Calculated properties

Compound & Space group & Method & Remark & Energy relative to the composition-weighted average of SnPb3STe3 and SnPb3SSe3 in their Pmm2 forms [meV atom⁻¹] \\
\hline
Pb3SnSTeSe2 & Pmm2, no. 25 & optB88-vdW & doubtful: it includes the strain energy of another functional's geometry & 9.744 \\